Calculated properties

When cubic Cd1 Mg3 S4 (space group P-43m) is calculated with r2SCAN+U, scaled to measurement, the energy of Mn²⁺'s emission from r2SCAN+U is 2.28 eV.

We ran r2SCAN+U, scaled to measurement on orthorhombic Cd1 Mg2 Se3 (space group Cmc21) and found that its energy of Mn²⁺'s emission from r2SCAN+U is 2.35 eV.

We ran r2SCAN+U, scaled to measurement on CaAl2S4 (space group Fddd) and found that its energy of Mn²⁺'s emission from r2SCAN+U is 2.13 eV.

When Mg3(BO3)F3 (space group P63/m) is calculated with r2SCAN+U, scaled to measurement, the energy of Mn²⁺'s emission from r2SCAN+U is 1.85 eV.

We ran r2SCAN+U, scaled to measurement on trigonal Cd1 Ge1 O6 Te1 (space group P312) and found that its energy of Mn²⁺'s emission from r2SCAN+U is 2.31 eV.

When tetragonal Ag1 Al1 S4 Zn2 (space group I-42m) is calculated with r2SCAN+U, scaled to measurement, the energy of Mn²⁺'s emission from r2SCAN+U is 2.09 eV.

When MgCd2Se2S (space group Cmc21) is calculated with r2SCAN+U, scaled to measurement, the energy of Mn²⁺'s emission from r2SCAN+U is 2.24 eV.

When Ca6HfO8 (space group Fm-3m) is calculated with r2SCAN+U, scaled to measurement, the energy of Mn²⁺'s emission from r2SCAN+U is 2.05 eV.

We ran r2SCAN+U, scaled to measurement on Ca3In2Br8 (space group R-3m) and found that its energy of Mn²⁺'s emission from r2SCAN+U is 2.01 eV.

We ran r2SCAN+U, scaled to measurement on trigonal Al2 Mg2 Se5 (space group P-3m1) and found that its energy of Mn²⁺'s emission from r2SCAN+U is 1.74 eV.

When MgZn2S3 (space group Cmc21) is calculated with r2SCAN+U, scaled to measurement, the energy of Mn²⁺'s emission from r2SCAN+U is 2.33 eV.